Computed values

[DFT (r2SCAN)] Mg4MnSTe4 in I-4, tetragonal: a-axis length = 9.902 Å, cell parameter along the c axis = 6.278 Å, volumetric mass density = 3.748 g/cm3, average nearest-neighbor distance = 2.606 Å
[DFT (r2SCAN)] CaMg3La2Pt4 in C222: a-axis length = 5.924 Å, lattice constant b = 12.66 Å, cell parameter along the c axis = 5.920 Å, volumetric mass density = 8.762 g/cm3, average nearest-neighbor distance = 2.825 Å
[DFT-PBEsol] Na2VS2F in C2/m, monoclinic: a-axis length = 5.900 Å, lattice constant b = 3.396 Å, cell parameter along the c axis = 9.319 Å, volumetric mass density = 3.203 g/cm3, average nearest-neighbor distance = 2.378 Å, cell angle beta (conventional cell) = 90.08 degrees
[DFT-PBEsol] MgMnNi2N (magnesium manganese nickel nitride) in P4/mmm, tetragonal: a-axis length = 3.844 Å, cell parameter along the c axis = 3.686 Å, volumetric mass density = 6.420 g/cm3, average nearest-neighbor distance = 2.039 Å
[r2SCAN+D3(BJ)] GaAlNBi in Pmn2_1, orthorhombic, (010) plane strained biaxially by +3.6%: a-axis length = 3.306 Å, lattice constant b = 9.190 Å, cell parameter along the c axis = 5.439 Å, volumetric mass density = 6.425 g/cm3, average nearest-neighbor distance = 2.133 Å, d_min(N–first shell) = 1.875 Å
[hybrid DFT (HSE06)] LaYbSe2S in Cmc2_1, orthorhombic, under uniaxial strain of +0.75% in the [010] direction: a-axis length = 3.976 Å, lattice constant b = 12.99 Å, cell parameter along the c axis = 9.984 Å, volumetric mass density = 6.468 g/cm3, average nearest-neighbor distance = 2.783 Å, d_min(Se–first shell) = 2.728 Å
[rev-vdW-DF2] Sb4Se3 in R-3m, rhombohedral, (0001) plane strained biaxially by +3%: a-axis length = 4.291 Å, cell parameter along the c axis = 37.99 Å, volumetric mass density = 5.952 g/cm3, average nearest-neighbor distance = 2.915 Å, d_min(Sb–first shell) = 2.875 Å, first-shell Sb bond distance (max.) = 3.038 Å
[DFT-PBEsol] AgBC4N4 in P-43m: a-axis length = 5.685 Å, volumetric mass density = 2.013 g/cm3, average nearest-neighbor distance = 1.306 Å [observed: a = 5.732 Å (cubic), density = 1.964 g/cm³ (cubic, X-ray density)]
[DFT (r2SCAN)] La2Ni4Sb2CN in C2/m, monoclinic: a-axis length = 12.03 Å, lattice constant b = 3.961 Å, cell parameter along the c axis = 6.972 Å, volumetric mass density = 7.821 g/cm3, average nearest-neighbor distance = 2.134 Å, cell angle beta (conventional cell) = 90.80 degrees
[hybrid DFT (HSE06)] RbY2TlSe4 in P-6m2, -1% biaxial strain in the (11-20) plane: a-axis length = 4.163 Å, cell parameter along the c axis = 15.59 Å, volumetric mass density = 5.516 g/cm3, average nearest-neighbor distance = 2.986 Å, d_min(Se–first shell) = 2.864 Å, first-shell Se bond distance (max.) = 2.879 Å
[DFT-PBEsol] intermetallic Rh3Ni5 in I-4m2, tetragonal: a-axis length = 3.588 Å, cell parameter along the c axis = 14.51 Å, volumetric mass density = 10.70 g/cm3, average nearest-neighbor distance = 2.516 Å
[DFT (r2SCAN)] intermetallic Hf2TaCo9 in R-3m, rhombohedral: a-axis length = 4.679 Å, cell parameter along the c axis = 23.24 Å, volumetric mass density = 12.08 g/cm3, average nearest-neighbor distance = 2.416 Å, d_min(Ta–first shell) = 2.702 Å, first-shell Ta bond distance (max.) = 3.183 Å
[DFT (r2SCAN)] intermetallic ZrPd4Au4 in I4/mmm, tetragonal: a-axis length = 8.474 Å, cell parameter along the c axis = 4.168 Å, volumetric mass density = 14.48 g/cm3, average nearest-neighbor distance = 2.802 Å
[DFT (r2SCAN)] Pd8AuGe2 (palladium gold germanide) in C2/m, monoclinic, (001) plane strained biaxially by +3%: a-axis length = 14.59 Å, lattice constant b = 4.119 Å, cell parameter along the c axis = 6.284 Å, volumetric mass density = 11.44 g/cm3, average nearest-neighbor distance = 2.478 Å, d_min(Ge–first shell) = 2.400 Å
[r2SCAN+D3(BJ)] C14H4Te12 in P-1, at 1.5 GPa: a-axis length = 6.654 Å, lattice constant b = 6.749 Å, cell parameter along the c axis = 13.80 Å, volumetric mass density = 4.917 g/cm3, average nearest-neighbor distance = 1.574 Å, d_min(H–first shell) = 1.087 Å
[DFT (r2SCAN)] intermetallic Pd3Au3In2 in Pmmm, orthorhombic, under uniaxial strain of -0.5% in the [001] direction: a-axis length = 4.132 Å, lattice constant b = 4.149 Å, cell parameter along the c axis = 7.966 Å, volumetric mass density = 13.86 g/cm3, average nearest-neighbor distance = 2.846 Å, d_min(Pd–first shell) = 2.820 Å